First-principles data

1. CsCl-type BeTi, neutral antisite Ti on the Be sublattice, 64-atom cell: BEEF-vdW (remark: doubtful: the moment doesn't fit the electron count, so bands are partly filled on this k-mesh) net spin magnetisation per cell 1.617 μ_B, maximum local spin moment 0.752 μ_B
2. tetragonal Cs2MnF5 in No. 123, Mg-for-Mn substitution, 1 in 4: r2SCAN (remark: not the ground state) net spin magnetisation per cell 11 μ_B, maximum local spin moment 3.321 μ_B
3. tetragonal Nb2S (100) surface in No. 129, 8.3 Å film: LDA work function 3.99 eV
4. tetragonal Mg4Pt5Al in No. 123, neutral antisite Pt on the Mg sublattice (site 1 of 2), 40-atom cell: r2SCAN+D3(BJ) electronic density of states near the Fermi level (within about 0.4 eV) 0.277 states/eV per atom